Task: estimate the r2SCAN meta-GGA result for Pca2₁ HfO2 with Y on 6.25% and Ta on 6.25% of the cation sites (fully relaxed at zero stress, one Hf28Y2Ta2O64 special quasirandom structure, uniform switching path that exchanges the polar and spacer layers) (remark: not checked against measurements; another path to the same state is lower).
Answer: ferroelectric switching energy barrier 54.0 meV per formula unit

Q: What does r2SCAN+rVV10 give for a free-standing (101) film of 5 cation layers cut from tetragonal (P42/nmc) ZrO2 (indexed on a 3.6 × 3.6 × 5.2 Å cell, with 3 H2O taken up on each face per 45 Å² cell) (remark: not checked against measurements; sensitive to the arrangement of H; the k-mesh can miss a band edge)?
A: The mean electron affinity χ of the two faces, referenced to the bulk conduction band minimum is 1.90 eV.

Q: What does harmonic transition-state theory on optB88-vdW//rev-vdW-DF2 give for the formation of Mo(NH2)Cl2* and Cl* from Mo(NH2)Cl3* on the Mo/N-terminated β-Mo2N(001) slab (remark: the same calculation in rev-vdW-DF2 missed its lab check on barriers)?
A: The log10 of the forward rate constant in s⁻¹ at 200 °C is 8.4, the log10 of the forward rate constant in s⁻¹ at 300 °C is 9.2, the log10 of the forward rate constant in s⁻¹ at 400 °C is 9.7 and the log10 of the reverse reaction rate per site in s⁻¹ at unit coverages and 300 °C is 9.4.

Task: estimate the ωB97M-V//ωB97X-D3(BJ) result for the gas-phase dissociative electron attachment e⁻ + GeHMe2Cl → GeHMe2 + Cl⁻ (remark: not checked against measurements).
Answer: thermochemical reaction threshold ΔE(0 K) 0.80 eV

Q: What does RPBE give for a •N≡Si2Ga center near the Si3N4 interface with polar GaN surfaces (1.1 Å into the amorphous Si3N4 from interface 1, the Ga face, (0001), of GaN against Si3N4, total charge 0, reaction: N-H → bare N + H on a nearby anion) (remark: one path at one site in one model; not checked against measurements)?
A: The activation barrier in the forward direction is 2.14 eV, the back-reaction barrier, Eb,rev is 2.01 eV and the ΔE_rxn is 0.13 eV.

Q: What does rev-vdW-DF2 give for NO overlayer on tetragonal WSi2(112) with Si termination (lateral cell area: 1.24 nm²) (remark: the surface itself rearranges)?
A: The electron work function at a surface coverage of 3.2 nm⁻² is 5.60 eV, the average Bader charge per adsorbate at a coverage of 3.2 nm⁻² is -2.22 e, the electron work function at a surface coverage of 4.8 nm⁻² is 5.90 eV and the average Bader charge per adsorbate at a coverage of 4.8 nm⁻² is -2.21 e.

Task: estimate the r2SCAN+rVV10 result for strontium- and hafnium-codoped wurtzite AlN, with 8.33% and 8.33% of cation sites occupied, respectively (stress-free, Al40Sr4Hf4N48 SQS supercell, one configuration).
Answer: open-circuit LA velocity along c, vL^D 8.62 km s⁻¹

Task: estimate the r2SCAN+rVV10 result for Sn adatom on free-standing O-doped 1H-MoS2 monolayer (one upper-face S replaced by O) (in its adsorbed configuration, reached from the upper face) (remark: this method missed its lab check).
Answer: z coordinate relative to the sheet's mid-plane 3.30 Å

Task: estimate the r2SCAN+rVV10 result for the reaction HfCp2Cl2 → Hf(C5H5)Cl2* + C5H5* (HfCp2Cl2 = dichlorobis(cyclopentadienyl)hafnium) on bare Cu(111) (0.88 nm² cell) (remark: crowded by its periodic images; the saddle covers only part of the step).
Answer: smallest of the 5 scissile hafnium–carbon bond distances at the transition state 2.76 Å, longest hafnium–carbon distance in the transition state among the 5 such bonds broken in the reaction 4.76 Å and lower bound on the imaginary frequency of the transition state 39 cm^-1

Q: What does RPBE + harmonic transition-state theory on rescaled rev-vdW-DF2 geometries and vibrations give for outward diffusive transport of O at the mixed Ni–Si termination of NiSi(111) (axes b < a < c, the most weakly bound atom of an adsorbed layer of 10.4 O atoms/nm² (8 per cell), with the others left on the surface, from its most stable site up to 2.15 Å deep to that on the surface) (remark: not checked against measurements; the layer reconstructs the surface, and other reconstructions may be lower; metastable, as a structure with another adatom moved lies lower; the saddle leads to a state with another adatom moved)?
A: The lg(k/s⁻¹) at 200 °C is 6.9, the lg(k/s⁻¹) at 300 °C is 7.9 and the lg(k/s⁻¹) at 400 °C is 8.7.

Q: What does r2SCAN + T-matrix and Boltzmann transport give for Mg on Ga's site in beta-Ga2O3 (C2/m) (octahedral Ga site, charge -1, no free-carrier scattering, 1e20 defects/cm³, averaged over directions) (remark: this method missed its lab check on dopants that give free carriers; the defect's scattering is probably a little low)?
A: The LTC at 300 K with a 20 nm boundary MFP is 5.87 W/m-K, the LTC at 300 K with a 100 nm boundary MFP is 9.67 W/m-K and the LTC at 300 K with a 1000 nm boundary MFP is 14.7 W/m-K.

Q: What does scalar-relativistic Hartree-Fock give for a neutral Mg atom interacting with a neutral Pb atom in vacuum (state: lowest found, energy reference: free atoms) (remark: not checked against measurements)?
A: The pair potential V(r) at r = 0.25 Å is 9318.3 eV, the pair potential V(r) at r = 0.3 Å is 5996.8 eV, the pair potential V(r) at r = 0.35 Å is 4055.1 eV, the pair potential V(r) at r = 0.4 Å is 2842.6 eV, the pair potential V(r) at r = 0.45 Å is 2037.0 eV and the pair potential V(r) at r = 0.5 Å is 1484.8 eV.

Task: estimate the rev-vdW-DF2 result for scission of surface-bound Mo(CH2CHCH2)(CO) into surface-bound Mo(CH2CHCH2) and CO on Mo(110).
Answer: stretched Mo-C bond length in the TS geometry (bond breaking) 2.81 Å, transition-state imaginary-mode wavenumber with immobile slab atoms, sign dropped 44 cm^-1, Bader charge on the adsorbate in the transition state (net) -1.42 e and ZPE correction to Ea,fwd -0.01 eV

Q: What does HISS + one-dimensional multiphonon theory with HSE06 coupling give for a N-site vacancy next to a Li-for-Ga substitution in gallium mononitride (net spin moment: 1 μB for charge 0, 0 μB for charge -1, metastable defect configuration for charge -1) (remark: one charge is never the lowest (negative U); such values missed their lab check badly, and real capture can be far faster)?
A: The direct MPE electron capture cross section at 300 K (initial charge 0) is 4.4e-18 cm².

Q: What does DFT (PBEsol) give for perovskite CaTiO3 with 1 Al_Ti and 1 Nb_Ti substitutions in 8 formula units (lowest arrangement found, stress-free, space group P-1, pseudocubic axes a ≤ b ≤ c, single domain at 0 K and fixed strain) (remark: the same calculation in r2SCAN+rVV10 missed its lab check; r2SCAN+rVV10 overestimates undoped CaTiO3's permittivity)?
A: The dielectric constant along c between fields of ±1 MV/cm is 147, the Pc(Ec = 1 MV/cm) − Pc(0) for a field along c is 12.89 μC cm⁻² and the stored energy density at 1 MV/cm along the c axis is 4.73 J/cm³.

Q: What does transition-state theory with Eckart tunneling on r2SCAN-D4//ωB97X-D3(BJ) give for the gas-phase oxidative addition Ir(C2H4)Cp + NH3 → IrH(C2H4)(NH2)Cp (remark: the same calculation in ωB97M-V missed its lab check on rates; overstated, as the saddle lies below the reactants; may be far slower at low pressure)?
A: The log10(k∞/cm³ molecule⁻¹ s⁻¹) at 100 °C is -11.6, the log10(k∞/cm³ molecule⁻¹ s⁻¹) at 200 °C is -12.0, the log10(k∞/cm³ molecule⁻¹ s⁻¹) at 300 °C is -12.2 and the log10(k∞/cm³ molecule⁻¹ s⁻¹) at 400 °C is -12.3.